{"formula": "adsorbed iron cluster of 6 atoms on single-layer MoTe₂", "case": "most stable configuration found, no reaction with the surface", "xc": "r²SCAN+rVV10", "remark": "this method missed its lab check; an atom lies within the surface; includes the cost of raising sunken adatoms to the surface; a larger cell may hold a lower, longer shape", "binding energy per atom against isolated adatoms (positive if bound) [eV]": -0.61, "energy to detach one atom as an isolated adatom [eV]": 0.13}
{"formula": "Mo_2 cluster on the clean m-WO₃(001) surface", "case": "most stable configuration found, no reaction with the surface", "xc": "HSE06+D3(BJ)//r²SCAN+rVV10", "remark": "the same calculation in r2SCAN+rVV10 missed its lab check; an atom lies within the surface; may include a change of the surface itself; rests on an intact structure that is metastable against reacting with the surface", "binding energy per atom against isolated adatoms (positive if bound) [eV]": -0.35, "energy to detach one atom as an isolated adatom [eV]": -0.69}